Computed values

According to DFT-HSE06, V4InC2Sb [P-6m2] (remark: doubtful: it includes the strain energy of another functional's geometry) has a heat of formation of -0.4 eV/atom.

According to SCAN, the (100) surface plane of orthorhombic Ge1 Mg1 Sr1 [Pnma, orthorhombic] (film 7.8 angstroms in thickness) has an electron affinity (EA) of 3.3 eV.

According to r2SCAN+rVV10, tetragonal Cu1 Ni2 Zr1 [I4/mmm, tetragonal] has a density of states N(E) averaged over approximately E_F ± 0.2 eV of 0.397 states/eV per atom and a Fermi-surface average of v_F of 4.637 10⁵ m/s.

At the DFT-PBEsol level, Co substituting for Fe in tetragonal Fe1 Ir2 Mg1 [P4/mmm, tetragonal] (1-in-8 replacement) (remark: doubtful) shows a density of states N(E) averaged over approximately E_F ± 0.4 eV of 0.869 states/eV per atom, a spin polarization P close to the Fermi level of 1.41 %, a net μ_spin per cell of 2.923 Bohr magnetons and a maximum site-projected spin moment of 2.147 Bohr magnetons.

At the DFT-HSE06 level, rhombohedral Co1 Li35 O36 [R-3m, rhombohedral] shows a unit cell dimension a of 9.365 Å and a length of lattice vector c of 22.89 Å.

According to HSE06+D3, a nanosheet of orthorhombic Hg1 I1 N1 O3 [Pnma, orthorhombic] (N = 2 layers) has a calculated band gap of 3.8 eV.

According to DFT-r2SCAN, cubic Be3 Mn4 O12 S1 Si3 [P-43n, cubic] (remark: not the ground state) has a heat of formation of -2.6 eV/atom.

According to DFT-HSE06, a neutral vacant Sc site (next to 4 Pt, 5 Sc and 3 Sn) in monoclinic Pt1 Sc2 Sn1 [P2_1/m, monoclinic] (32-atom host supercell, chemical potentials taken from the elemental phases) (remark: doubtful: it includes the strain energy of another functional's geometry) has a ΔE_f of 2.9 eV.

According to BEEF-vdW, monoclinic Cd8 S4 Se1 Te3 [Cm, monoclinic] (remark: doubtful: it includes the strain energy of another functional's geometry) has a heat of formation of -0.5 eV/atom.

At the DFT (LDA) level, Zr substituting for Ru in hexagonal B3 Ru2 [P6_3/mmc, hexagonal] (1-in-16 replacement) shows a density of states N(E) averaged over approximately E_F ± 0.4 eV of 0.245 states/eV per atom.

At the DFT-PBEsol level, tetragonal Cu1 Hf1 Pd1 Si2 [I-4m2, tetragonal] shows a heat of formation of -0.7 eV/atom.

As measured, AlSb (F-43m) has a band gap of 1.65 eV (zincblende). At the DFT (LDA) level, zinc-blende aluminum antimonide shows a calculated widest gap in the density of states around E_F of 1.144 eV and a calculated energy of the lowest unoccupied state relative to the highest occupied state of 1.144 eV.